First-principles data

FePtPdNi5 (space group Amm2, no. 38), Ga atom occupying a Pt lattice site, 1 in 4; PBEsol (remark: doubtful: the average over energy may be far from the value at the Fermi level itself, and can even change the other way); spin polarisation near the Fermi level: -46.19 %
Ba3ScTi2O9 (space group P-3m1, no. 164), neutral missing Ba atom (site 1 of 2), 30-atom cell; HSE06 (remark: doubtful); spin polarisation near the Fermi level: 71.55 %; net spin moment of the cell: 2 μB
TiFe2Al5(100) slab (space group I4/mmm, no. 139), 3.9 Å film; HSE06; spin polarisation near the Fermi level: 11.43 %; largest spin moment on one atom: 2.867 μB
IrRhCoAl3(110) slab (space group P4mm, no. 99), 4.2 Å film; LDA; spin polarisation near the Fermi level: -42.81 %; largest spin moment on one atom: 0.810 μB
CrAl8(001) slab (space group I4/mmm, no. 139), 7.8 Å film; LDA (remark: doubtful); spin polarisation near the Fermi level: -4.78 %
Mn2Ga2Se5 (space group P-3m1, no. 164), nanosheet, 2 layers; r²SCAN+rVV10 (remark: not the ground state; doubtful); spin polarisation near the Fermi level: 68.16 %
TaS2 (tantalum(IV) sulfide) (space group R-3m, no. 166), vanadium atom occupying a Ta lattice site, 1 in 8; rVV10; spin polarisation near the Fermi level: 14.12 %
UOTe (uranium oxytelluride) (space group P4/nmm, no. 129), neutral missing U atom, 24-atom cell; r2SCAN (remark: doubtful); spin polarisation near the Fermi level: 73.02 %
Nb3WCo2 (space group P4/mmm, no. 123); optB88-vdW (remark: doubtful: the result may owe much to the strain of another method's geometry); spin polarisation near the Fermi level: 10.37 %; largest spin moment on one atom: 1.262 μB
Co4PdNi3(010) slab (space group C2/m, no. 12), 3.8 Å film; PBEsol (remark: doubtful); spin polarisation near the Fermi level: -67.49 %
Ti6Ga2C(111) slab (space group Fm-3m, no. 225), 14.0 Å film; PBEsol (remark: doubtful); spin polarisation near the Fermi level: 7.52 %
CoAl5(10-10) slab (space group P-3m1, no. 164), 4.9 Å film; PBEsol (remark: doubtful); spin polarisation near the Fermi level: -17.69 %
Mg2VO4 (space group Fd-3m), Ni substituting for V, 1 in 4; HSE06; spin polarisation near the Fermi level: -13.17 %; net spin moment of the cell: 5 μB; largest spin moment on one atom: 2.119 μB
Y2FeGa6(111) slab (space group Fm-3m, no. 225), 4.9 Å film; r2SCAN (remark: doubtful); spin polarisation near the Fermi level: 39.95 %
MgMnZn6 (space group Amm2), (010) surface, 4.1 Å film; PBEsol (remark: doubtful); spin polarisation near the Fermi level: -0.89 %
Hf2TiCrN4(100) slab (space group I-4m2, no. 119), 6.6 Å film; WC (remark: doubtful); spin polarisation near the Fermi level: 12.07 %
Cu3GeO4(110) slab (space group Pmn21, no. 31), 8.3 Å film; PBEsol; spin polarisation near the Fermi level: -15.95 %; largest spin moment on one atom: 0.331 μB
BiNiF6 (space group R-3, no. 148), Cd atom occupying a Ni lattice site, 1 in 4; r2SCAN (remark: doubtful); spin polarisation near the Fermi level: 21.82 %
RhCoCu2Al6 (space group P3m1), neutral Co-on-Al antisite (next to 6 Al, 4 Cu and 1 Rh), 30-atom cell; HISS; spin polarisation near the Fermi level: -18.10 %; net spin moment of the cell: 4.949 μB; largest spin moment on one atom: 1.994 μB
FePd2Cu(110) slab (space group P4/mmm, no. 123), 7.7 Å film; optPBE-vdW (remark: doubtful); spin polarisation near the Fermi level: -61.68 %
Ni4Pd3Al (space group Fmmm, no. 69); HSE06; spin polarisation near the Fermi level: -31.40 %; largest spin moment on one atom: 0.832 μB
ScVF6 (space group Fm-3m, no. 225), neutral Sc on the vanadium site, 32-atom cell; r²SCAN+rVV10 (remark: doubtful: the run may have ended in a false, metastable or unconverged electronic or spin state); spin polarisation near the Fermi level: 100 %
RhCo2Ni(100) slab (space group I4/mmm, no. 139), 3.6 Å film; r2SCAN; spin polarisation near the Fermi level: -47.68 %; largest spin moment on one atom: 2.140 μB
NbSnS2Se2 (space group P-3m1, no. 164), vanadium atom occupying a Sn lattice site, 1 in 4; optB88-vdW (remark: doubtful); spin polarisation near the Fermi level: 27.88 %; net spin moment of the cell: 1.627 μB